Simulation summary

formula	space group	system	functional	shortest Na–P bond length, q = -1 [Å]	distance of the Na atom from the lattice site, charge -1 [Å]	shortest Na–P bond length, q = -2 [Å]	distance of the Na atom from the lattice site, charge -2 [Å]
InAl3P4	P-43m	substitutional Na on the Al site (Na(Al)), alloy with ordered site occupancies	DD-RSH-CAM	2.61	0.19	2.60	0.03